[HSE06-D3(BJ)//r2SCAN+rVV10 with a ωB97M-V cluster correction] non-crystalline SiO2 bearing 4.1 fluorine atoms per nm², etch step (*O)2SiF2 + COF2(g) → (*O)SiF3 + *OCOF (COF2 breaking the Si-O back bond; once the site has reacted with 1 HF), cleavage of the 1.60 Å bond of the Si initially coordinated by F at 1.56 and 1.57 Å and O at 1.60 and 1.60 Å, cell area 1.45 nm² (remark: not checked against measurements; one patch of a glass that a learned potential made; one site of one small amorphous model; the surface is metastable, as it has a lower form): adsorption energy before reaction (negative if bound) = -0.36 eV, reaction energy (from the separated reactants to the product) = -0.54 eV